{"formula": "P_Si at the (131) twin boundary in C54 TiSi₂", "case": "most stable site, one solute atom per 0.73 nm², with a the shortest axis and c the longest", "xc": "r2SCAN meta-GGA", "nearest Ti neighbor distance of the P solute [Å]": 2.50, "nearest Si neighbor distance of the P solute [Å]": 2.51, "net Bader charge of the P solute [e]": -1.32, "Voronoi volume of the P solute [Å³]": 13.7}